Simulation summary

Crystal	System	Theory	Remark	IR intensity per cell from the dynamic dipole normal to the surface [km/mol]
H/Si(110) (H-capped everywhere but the reacting site)	band of the bend of SiH bonded to three Si (4 modes per cell) at the reacting site before the step PH3(g) → PH2* + H* (at two bonded surface atoms (bare Si and bare Si)), 1.3 nm² cell	PBEsol	not checked against measurements	1.4
H/Ge(110) (H-capped everywhere but the reacting site)	band of the bend of H bonded to Ge and Si (the higher in wavenumber of 2 such; one mode per cell) at the reacting site after the step SiH3* → SiH* + H2(g) (at two bonded surface atoms (Ge-SiH3 and Ge-H)), 1.4 nm² cell	rev-vdW-DF2	not checked against measurements; the product may have lower forms	0.0